Fe₆₂Co₂₈B₁₀ amorphous alloy was studied in DFT-r2SCAN (remark: a learned potential made the glass), where its gravimetric density equals 7.837 g/cc, its average atomic coordination equals 12.4, its average distance between bonded atoms equals 2.510 Å and its formation energy per atom equals 0.0458 eV/atom.